First-principles data

| compound | case | method | remark | result |
|---|---|---|---|---|
| fcc Cu Σ11 (332)[11̄0] symmetric tilt grain boundary containing Ti solute | areal solute density 1/1.20 nm⁻² | DFT (r2SCAN) | only its sign was checked against measurements | Rice-Wang ΔW_sep per solute, no solute migration to a better surface site after cleavage (< 0 embrittling) 0.43 eV; work of separation with solute minus that without, per area (solute not moved to another surface site after cleavage) 0.06 J m⁻² |
| O-doped Σ9 (114)[11̄0] symmetric tilt grain boundary in bcc Mo | areal solute density 1/0.84 nm⁻² | RPBE | only its sign in r2SCAN was checked against measurements | free-surface minus interface segregation energy per solute atom (Rice-Wang, negative = embrittling), with the most stable site on either fracture surface -1.81 eV |
| Ni-site Mn at the [11̄0] symmetric tilt Σ3 (111) grain boundary in CsCl-type NiAl | areal solute density 1/0.57 nm⁻² | DFT (r2SCAN) | not checked against measurements | free-surface minus interface segregation energy per solute atom (Rice-Wang, negative = embrittling), with the most stable site on either fracture surface -0.49 eV; W_sep(segregated) − W_sep(clean), solute at the lowest-energy site on either fracture surface -0.14 J m⁻²; surface segregation energy from a substitutional site in bulk NiAl, solute at its most stable site on either fracture surface (negative if bound) -0.91 eV |
| Si at the (11-24)[1-100] symmetric tilt grain boundary in hcp Ru | one solute atom per 0.65 nm² | DFT (PBEsol) | only its sign in r2SCAN was checked against measurements | Rice-Wang ΔW_sep per solute, no solute migration to a better surface site after cleavage (< 0 embrittling) -0.83 eV |